Calculated properties

We ran r²SCAN on Ni₄Ti₃Ge₂Si₂ (C2/m) and found that its lattice constant a is 7.352 Å, its lattice constant b is 12.28 Å and its lattice constant c is 3.729 Å.